Simulation summary

formula & space group & system & theory & remark & result \\
\hline
O1 Se1 Zr1 & P2$_{1}$3 & (001) face, 8.7 Å film & PBEsol & - & E$_{vac}$ − E$_{CBM}$ 3.18 eV \\
orthorhombic cobalt ditelluride & - & (010) face, 9.4 Å film & PBEsol & doubtful & largest on-site spin moment 0.099 μ_B \\
CdHg3Sb4S8Cl4 & Pm & - & PBE & - & direction-averaged hole mass m$_{h}$ (harmonic mean) 1.553 m_e; ΔE$_{mix}$ vs. Pnma CdSbS$_{2}$Cl and Pnma HgSbS$_{2}$Cl 2.003 meV per atom \\
antifluorite Na2S & Fm-3m & (110) surface, 13.9 Å film & PBE & - & average nearest-neighbor distance 2.794 Å; film thickness measured between the outermost atomic centers 11.48 Å; shortest interatomic distance d$_{min}$ 2.760 Å \\
Si4 Ti1 V1 & F222 & (110) face, 8.1 Å film & PBE & - & γ$_{surf}$ 2.32 J/m² \\
face-centered cubic ruthenium & - & (111) face, 8.8 Å film & r2SCAN & doubtful: it includes the strain energy of another functional's geometry & γ$_{surf}$ 2.63 J/m² \\
VAg3 & Pm-3m & (111) surface, 4.8 Å film & PBE & - & average nearest-neighbor distance 2.798 Å; film thickness measured between the outermost atomic centers 2.584 Å; shortest interatomic distance d$_{min}$ 2.798 Å \\
Ge9 Si1 & Cm & neutral vacancy on the Ge sublattice (site 5 of 9), 30-atom cell & LDA & - & largest on-site spin moment 0.000 μ_B \\